Compound & Space group & Case & Functional & Remark & Result \\
\hline
PdNiGeSi & Pm & +4.5% biaxial strain in the (001) plane & PBE & - & D(E) averaged from about 0.2 eV below to about 0.2 eV above EF 0.264 states/eV per atom; energy relative to the unstrained structure 31.75 meV/atom; mean biaxial stress (tension positive) 6.962 GPa \\
CoCuIn2 & P4/mmm & - & PBE & not the ground state & D(E) averaged from about 0.2 eV below to about 0.2 eV above EF 0.338 states/eV per atom; average band velocity magnitude at EF 6.720 10⁵ m/s; spin polarization near the Fermi level -9.56 %; largest local spin magnetic moment μ_spin 0.806 μ_B \\
TaCo2 & Fd-3m & - & LDA & - & D(E) averaged from about 0.2 eV below to about 0.2 eV above EF 1.486 states/eV per atom; spin polarization near the Fermi level -3.26 %; largest local spin magnetic moment μ_spin 0.087 μ_B \\
HfW & P4/mmm & - & MS2 & - & D(E) averaged from about 0.2 eV below to about 0.2 eV above EF 1.012 states/eV per atom; average band velocity magnitude at EF 4.801 10⁵ m/s \\